First-principles data

AlIn$_3$NSb$_3$ in Pmm2, (001) in-plane biaxial strain of -1% / AM05 / average DOS within approximately ±0.2 eV of the Fermi level 0.244 states/eV per atom